DFT results

## Hf2GeN [P63/mmc], biaxially strained by +1.2% in the (0001) plane
hybrid DFT (HSE06) results
remark: doubtful
energy relative to the unstrained structure: 3.494 meV/atom

## orthorhombic BaSi2, biaxially strained by +1.6% in the (010) plane
DFT (r2SCAN) results
energy relative to the unstrained structure: 2.777 meV/atom
⟨σ∥⟩ (tension positive): 0.902 GPa

## SnGeSeTe [R3m], biaxially strained by +3% in the (0001) plane
PET-OMAD-S (machine-learned potential) results
energy relative to the unstrained structure: 9.980 meV/atom
⟨σ∥⟩ (tension positive): 1.854 GPa

## Mg2SiO4 [P-3m1], biaxially strained by +0.5% in the (0001) plane
DFT (PBEsol) results
energy relative to the unstrained structure: 0.255 meV/atom
⟨σ∥⟩ (tension positive): 1.144 GPa

## Mg2Sn2P3As [C2], +0.75% biaxial strain in the (001) plane
PET-MAD-S 1.6 (machine-learned potential) results
energy relative to the unstrained structure: 0.743 meV/atom
⟨σ∥⟩ (tension positive): 0.623 GPa

## TaPd2 [Cmcm], biaxially strained by +1.6% in the (001) plane
MACE-MPA-0 (machine-learned potential) results
remark: doubtful
energy relative to the unstrained structure: 11.20 meV/atom
⟨σ∥⟩ (tension positive): 6.710 GPa

## InGa3P3Sb [P3m1], under biaxial strain of +1.6% in the (11-20) plane, other dimensions fixed
DFT (r2SCAN) results
energy relative to the unstrained structure: 6.139 meV/atom
⟨σ∥⟩ (tension positive): 2.509 GPa

## delafossite LaCuO2 [R-3m], +2.4% biaxial strain in the (0001) plane, other dimensions held
DFT (r2SCAN) results
energy relative to the unstrained structure: 14.31 meV/atom
⟨σ∥⟩ (tension positive): 5.007 GPa

## Rb2CdF4 [I4/mmm], biaxially strained by +0.8% in the (001) plane
r2SCAN+D3(BJ)-ATM results
energy relative to the unstrained structure: 0.681 meV/atom
⟨σ∥⟩ (tension positive): 0.694 GPa

## CaSr3S4 [P4/mmm], biaxially strained by -1.5% in the (100) plane
DFT (LDA) results
energy relative to the unstrained structure: 4.359 meV/atom
⟨σ∥⟩ (tension positive): -1.909 GPa

## Hg3ZnSe4 [R3m], under biaxial strain of +2% in the (11-20) plane, other dimensions fixed
DFT (PBEsol) results
energy relative to the unstrained structure: 7.926 meV/atom
⟨σ∥⟩ (tension positive): 2.243 GPa

## Ta2O5 [C2/m], biaxially strained by +2% in the (100) plane
SevenNet-0 (machine-learned potential) results
remark: doubtful: it relaxed to a cell whose proportions differ from the given one's by over 8%
energy relative to the unstrained structure: 5.463 meV/atom
⟨σ∥⟩ (tension positive): 2.379 GPa

## CsNO3 [Pmmn], biaxially strained by +2% in the (100) plane
SOGGA results
energy relative to the unstrained structure: 1.403 meV/atom
⟨σ∥⟩ (tension positive): 0.839 GPa

## Sr2CuO3 [Immm], biaxially strained by +2% in the (010) plane
PET-OMAD-S (machine-learned potential) results
energy relative to the unstrained structure: 6.767 meV/atom
⟨σ∥⟩ (tension positive): 3.652 GPa

## CsRbLi2I4 [Imm2], biaxially strained by -2% in the (100) plane
DFT (PBEsol) results
energy relative to the unstrained structure: 2.315 meV/atom
⟨σ∥⟩ (tension positive): -0.475 GPa

## GaPOS3 [P1], [001] axis strained uniaxially by -1.2%
DFT (PBEsol) results
energy relative to the unstrained structure: 0.272 meV/atom
uniaxial stress (tension positive): -0.353 GPa

## spinel CdIn2O4, biaxially strained by -1.2% in the (111) plane
SOGGA11 results
energy relative to the unstrained structure: 3.229 meV/atom
⟨σ∥⟩ (tension positive): -2.570 GPa

## Ga2At3 [I41/amd], biaxially strained by -1.5% in the (110) plane
PET-MAD-S 1.6 (machine-learned potential) results
energy relative to the unstrained structure: 1.490 meV/atom
⟨σ∥⟩ (tension positive): -0.426 GPa

## BaCu2O2 [I41/amd], +4.5% shear strain between [100] and [001]
PET-OMat-S (machine-learned potential) results
energy relative to the unstrained structure: 1.775 meV/atom
shear stress τ: 0.794 GPa

## CeFeGe3 [I4mm], [001] axis strained uniaxially by -1%
DFT (r2SCAN) results
energy relative to the unstrained structure: 0.898 meV/atom
uniaxial stress (tension positive): -1.434 GPa

## RbAsCl3F [P1], -3% biaxial strain in the (001) plane
SevenNet-l3i5 (machine-learned potential) results
remark: doubtful: it relaxed to a cell whose proportions differ from the given one's by over 8%
energy relative to the unstrained structure: 2.383 meV/atom
⟨σ∥⟩ (tension positive): -0.448 GPa

## InN, [11-20] axis strained uniaxially by -1.6%
DFT (PBEsol) results
energy relative to the unstrained structure: 1.985 meV/atom
uniaxial stress (tension positive): -2.452 GPa

## BaAg2Br8 [I422], +2% strain along [110], no Poisson relaxation
DFT (r2SCAN) results
remark: doubtful: it relaxed to a cell whose proportions differ from the given one's by over 8%
energy relative to the unstrained structure: 1.082 meV/atom
uniaxial stress (tension positive): 0.471 GPa

## LiIn2SbTe2 [I-4m2], biaxially strained by -1.5% in the (110) plane
DFT (PBEsol) results
energy relative to the unstrained structure: 1.766 meV/atom
⟨σ∥⟩ (tension positive): -0.584 GPa